Computed values

[DFT (LDA)] bilayer of GaSe-type Ga2SSe (S-Ga-Ga-Se from the bottom) on GaS in AbbA BccB stacking, sites lettered from the bottom, anions in capitals, strained to a common lattice (remark: not checked against measurements): valence band maximum relative to the vacuum above = -5.807 eV, conduction band minimum relative to the vacuum above = -3.965 eV
[optB86b-vdW] HfSSe-GaSe heterobilayer in AbbA BcA stacking with HfSSe uppermost, its S atoms at the interface, Hf in the middle and Se outermost, sites lettered from the bottom, anions in capitals, strained to a common lattice (remark: not checked against measurements): valence band maximum relative to the vacuum above = -5.979 eV, conduction band minimum relative to the vacuum above = -5.154 eV
[rev-vdW-DF2 with spin-orbit coupling] CdI2-type bilayer ZnBr2, parallel layers, stacking AbC BcA, sites lettered from the bottom, anions in capitals (remark: not checked against measurements): valence band maximum relative to the vacuum above (at Γ) = -6.978 eV, share of the valence band maximum on layer 1 from the bottom = 50 %, share of the valence band maximum on layer 2 from the bottom = 50 %, conduction band minimum relative to the vacuum above (at M) = -3.947 eV, share of the conduction band minimum on layer 1 from the bottom = 50 %, share of the conduction band minimum on layer 2 from the bottom = 50 %
[DFT (LDA)] a bilayer of MoSiGeN4 (N-Ge-N-Mo-N-Si-N from the bottom) on MoSiGeN4 (N-Si-N-Mo-N-Ge-N from the bottom) in AbBcBbA BaAcAaB stacking, sites lettered from the bottom, anions in capitals (remark: not checked against measurements): valence band maximum relative to the vacuum above = -5.245 eV, conduction band minimum relative to the vacuum above = -4.037 eV
[r2SCAN+rVV10] bilayer of PtSSe (Se-Pt-S from the bottom) on H-MoTe2 in AbA BcA stacking, sites lettered from the bottom, anions in capitals, strained to a common lattice (remark: not checked against measurements): valence band maximum relative to the vacuum above (at K) = -6.053 eV, share of the valence band maximum on layer 1 from the bottom = 100 %, share of the valence band maximum on layer 2 from the bottom = 0.00 %, conduction band minimum relative to the vacuum above (at K) = -4.950 eV, share of the conduction band minimum on layer 1 from the bottom = 100 %, share of the conduction band minimum on layer 2 from the bottom = 0.00 %
[PBEsol with spin-orbit coupling] CuYP2Se6 monolayer, CuInP2S6 structure type, relaxed from a polar start, dipole pointing up (remark: not checked against measurements; another form is lower than the polar one): valence band maximum relative to the vacuum above (at Γ) = -5.486 eV, conduction band minimum relative to the vacuum above (at K) = -4.237 eV
[DFT (LDA)] bilayer of GaSe-type GaInS2 (S-In-Ga-S from the bottom) on HfSe2 in AbC AccA stacking, sites lettered from the bottom, anions in capitals, strained to a common lattice (remark: not checked against measurements): valence band maximum relative to the vacuum above = -5.187 eV, conduction band minimum relative to the vacuum above = -4.941 eV
[PBEsol with spin-orbit coupling] a CuInP2S6-type monolayer of CuSbP2Se6, relaxed from a polar start, dipole pointing up (remark: not checked against measurements; another form is lower than the polar one): valence band maximum relative to the vacuum above (at 0.53 of the way from Γ to M) = -5.174 eV, conduction band minimum relative to the vacuum above (at Γ) = -4.168 eV
[rev-vdW-DF2 with spin-orbit coupling] 5-layer stack of H-MoTe2 in AbA CaC AbA BcB CaC stacking, sites lettered from the bottom, anions in capitals (remark: not checked against measurements): valence band maximum relative to the vacuum above (at K) = -4.956 eV, share of the valence band maximum on layer 1 from the bottom = 0.00 %, share of the valence band maximum on layer 2 from the bottom = 0.00 %, share of the valence band maximum on layer 3 from the bottom = 0.00 %, share of the valence band maximum on layer 4 from the bottom = 2 %, share of the valence band maximum on layer 5 from the bottom = 98 %
[optB86b-vdW] antiparallel bilayer of H-WTe2 on HfS2 in AbC BaB stacking, sites lettered from the bottom, anions in capitals, strained to a common lattice (remark: not checked against measurements; rough, as the gap is nearly or fully closed): valence band maximum relative to the vacuum above = -4.901 eV, conduction band minimum relative to the vacuum above = -4.948 eV
[rev-vdW-DF2 with spin-orbit coupling] 6-layer stack of BN in Ab Ca Bc Ca Ab Bc stacking, sites lettered from the bottom, anions in capitals (remark: not checked against measurements): valence band maximum relative to the vacuum above (at K) = -5.672 eV, share of the valence band maximum on layer 1 from the bottom = 0.00 %, share of the valence band maximum on layer 2 from the bottom = 0.00 %, share of the valence band maximum on layer 3 from the bottom = 100 %, share of the valence band maximum on layer 4 from the bottom = 0.00 %, share of the valence band maximum on layer 5 from the bottom = 0.00 %
[PBEsol with spin-orbit coupling] CuLaP2Se6 monolayer, CuInP2S6 structure type, relaxed from a polar start, dipole pointing up (remark: not checked against measurements; another form is lower than the polar one): valence band maximum relative to the vacuum above (at Γ) = -5.626 eV, conduction band minimum relative to the vacuum above (at K) = -4.183 eV